Crystal & Space group & Method & Poisson's ratio (Voigt–Reuss–Hill average) & vL (polycrystal) [km/s] & Polycrystalline shear wave velocity [km/s] & ΘD (elastic) [K] \\
\hline
ordered Mg0.5Zn0.5In2O4 & F-43m, no. 216 & DFT-PBE & 0.308 & 5.891 & 3.100 & 436.1 \\